Simulation summary

Task: estimate the AM05 result for the (001) surface of ScNbGe in P4/nmm (14.8 Å film).
Answer: surface energy 1.21 J/m2

Q: What does HISS give for a (1 0 0) slab of PtNi₂Cu₅ in I4/mmm (3.6 Å thick) (remark: doubtful: it includes the strain energy of another functional's geometry)?
A: The surface energy is 1.14 J/m2.